First-principles data

ThHfN<sub>2</sub>H<sub>2</sub> [I-42d, tetragonal]
functional: r²SCANh
net magnetic moment: 0.00 μB per atom

LiGdAl<sub>2</sub> [Fm-3m, cubic]
functional: r2SCAN
net magnetic moment: 0.00 μB per atom